Crystal; Symmetry; Method; Result
PdPt3Te3Se5; R3, No. 146; r²SCAN; "ρ_calc 9.396 g/cm3; mean NN distance 2.611 Å; lattice constant a 8.949 Å; c-axis lattice parameter 11.23 Å; average bond length from Se to its 4 closest atoms 2.685 Å; average bond length from Te to its 4 closest atoms 2.701 Å"
Pt3B2; R-3c, No. 167; PET-OMAD-S (machine-learned potential); "Hill-averaged shear modulus G_H 83.46 GPa; E_VRH 225.9 GPa; second-order elastic constant C11 365.1 GPa; second-order elastic constant C12 216.2 GPa; second-order elastic constant C13 218.5 GPa; second-order elastic constant C33 289.7 GPa"